Calculated properties

rock-salt InSb [Fm-3m] (at 1 GPa) was studied in LDA, where its N(E) within ~0.2 eV of E_F equals 0.629 states/eV per atom and its average band velocity magnitude at E_F equals 10.09 10⁵ m/s.

KLaSb [Imm2, #44] (at a pressure of 6 GPa) was studied in GGA-PBEsol, where its N(E) within ~0.2 eV of E_F equals 0.635 states/eV per atom.

Within LDA, InTi [P4/mmm, #123] is found to have a N(E) within ~0.2 eV of E_F of 1.307 states/eV per atom and an average band velocity magnitude at E_F of 2.729 10⁵ m/s.

ordered In0.75Al0.25Sn [Cmmm, #65] was studied in MS-PBEl, where its N(E) within ~0.2 eV of E_F equals 0.499 states/eV per atom.

O3Ru2 [Cmcm, #63] (same cell size and shape as Fe2O3) was studied in GGA-PBEsol, where its N(E) within ~0.2 eV of E_F equals 0.757 states/eV per atom.

Co3MnPt2 [C2/m, #12] (-0.75% [010] uniaxial strain) was studied in GGA-PBEsol, where its N(E) within ~0.2 eV of E_F equals 1.532 states/eV per atom, its spin polarization near the Fermi level equals -23.73 %, its largest on-site spin moment equals 2.879 μB, its elastic strain energy equals 0.268 meV per atom and its uniaxial stress σ (positive in tension) equals -1.071 GPa.

Within WC, C2N2NbTi3 [R-3m, #166] (at a pressure of 3 GPa) is found to have a N(E) within ~0.2 eV of E_F of 0.370 states/eV per atom.

Within HSE06, Mo2S4Ta [C2/m, #12] (same cell size and shape as VMo2S4) is found to have a N(E) within ~0.2 eV of E_F of 0.210 states/eV per atom.

Within HSE06, AuSn2Te3 [Immm, #71] is found to have a N(E) within ~0.2 eV of E_F of 0.330 states/eV per atom.

Within r²SCAN, AlCoIrMn [P4/nmm, #129] (+1.6% [001] uniaxial strain) is found to have a N(E) within ~0.2 eV of E_F of 0.582 states/eV per atom, a spin polarization near the Fermi level of 22.32 %, a largest on-site spin moment of 3.561 μB, an orbital moment m_orb of the most strongly magnetic element of 0.036 μB, an elastic strain energy of 1.566 meV per atom and a uniaxial stress σ (positive in tension) of 2.521 GPa.

Cu3Ga5Ru [I-4m2, #119] (at a pressure of 10 GPa) was studied in GGA-PBEsol (remark: doubtful), where its N(E) within ~0.2 eV of E_F equals 0.406 states/eV per atom.

Within PBEsol+SOC, V7Ru [Im-3m] is found to have a N(E) within ~0.2 eV of E_F of 1.368 states/eV per atom.

AlCd4Hf5 [P4/mmm, #123] (+0.5% biaxial strain parallel to (001)) was studied in r²SCAN, where its N(E) within ~0.2 eV of E_F equals 0.833 states/eV per atom, its elastic strain energy equals 0.285 meV per atom and its average in-plane stress (σ_xx + σ_yy)/2 (tensile > 0) equals 0.430 GPa.

NiAs-type ScTe [P63/mmc] (+1.5% shear strain between [1-100] and [11-20]) was studied in MS0, where its N(E) within ~0.2 eV of E_F equals 0.720 states/eV per atom, its elastic strain energy equals 0.532 meV per atom and its shear stress τ equals 0.429 GPa.

Within r²SCAN, Co4W [I4/m, #87] is found to have a N(E) within ~0.2 eV of E_F of 0.852 states/eV per atom, a spin polarization near the Fermi level of -66.53 % and a largest on-site spin moment of 1.415 μB.

Si4TiWZr2 [Pm, #6] was studied in GGA-PBEsol, where its N(E) within ~0.2 eV of E_F equals 0.536 states/eV per atom.